1. Ni2Zr3Ge4 (C2/m, no. 12), neutral missing Ge atom (V_{Ge}) (3-fold site), 27-atom supercell: DFT-LDA D(E) averaged from about 0.4 eV below to about 0.4 eV above E_F 0.556 states/eV per atom
2. Y2Al (Pnma), (001) surface, 4.7 Å film: r²SCAN (remark: doubtful: it includes the strain energy of another functional's geometry) surface formation energy 1.27 J/m2
3. ordered MoSe1.6Te0.4, neutral missing Te atom (V_{Te}) (site 2 of 2) in a sheet, 30-atom supercell: DFT-LDA calculated largest gap near E_F 0.718 eV, calculated gap between the highest occupied and lowest unoccupied levels 0.718 eV
4. Y2CuAs2 (P63/mmc), (11-20) surface, 6.1 Å film: r²SCAN surface formation energy 1.37 J/m2
5. HfCu2Si2 (I4/mmm): DFT-LDA (remark: doubtful: it includes the strain energy of another functional's geometry) ΔE_f -0.42 eV atom⁻¹
6. Hf3ZrV4C6N2 (Pm, no. 6): HISS+SOC (remark: doubtful: it includes the strain energy of another functional's geometry) excess enthalpy over a mechanical mixture of R-3m Hf2V2C3N and R-3m Zr2V2C3N 0.328 meV/atom
7. HfAt4 (P-1, no. 2): HISS calculated largest gap near E_F 2.737 eV, calculated gap between the highest occupied and lowest unoccupied levels 2.737 eV
8. KInSbH (R3m, no. 160): GGA-PBEsol second-order elastic constant C33 32.77 GPa, second-order elastic constant C44 7.61 GPa, ν_H 0.273, polycrystalline P-wave velocity 3.122 km/s, transverse elastic wave velocity in the polycrystal 1.745 km/s, Θ_D (elastic) 189.7 K
9. Hf3RhCoCuAl3 (P-6), neutral Rh-on-Al antisite, 27-atom cell, from the pure elements: PET-MAD-S 1.6 (machine-learned potential) ΔE_f -0.02 eV
10. Mn4FePtNi4 (P4/m, no. 83): r²SCAN net magnetic moment μ 2.22 μB/atom
11. TiNbRu2 (P4/mmm, no. 123), (110) facet, 10.8 Å slab: GGA-PBEsol work function φ 4.51 eV
12. Nb3AsP2 (Fdd2, no. 43): GGA-PBEsol calculated energy gap 0.00 eV
13. germanium(IV) sulfide (GeS2) (P4_2/nmc, no. 137): MVS optical absorption threshold at 10 per micron 4.279 eV, spectral reflectance at 589 nm 18.17 %, n at 589 nm 2.486, n at 193 nm 2.903; vs measured: GeS2 (amorphous): refractive index 2.1635 (at 532 nm)
14. spinel ZnGa2O4 (Fd-3m), Co substituting for Ga, 1 in 8: GGA-PBEsol ΔE_sub 2.21 eV
15. Ni4InAuZn2 (Cmmm, no. 65): r²SCAN (remark: doubtful: the cell and its end members may not have kept one structure) excess enthalpy over a mechanical mixture of I4/mmm Ni2AuZn and I4/mmm Ni2InZn -3.604 meV/atom
16. CsMnF4 (P4/n, no. 85): r2SCAN+rVV10 ΔE_f -3.07 eV atom⁻¹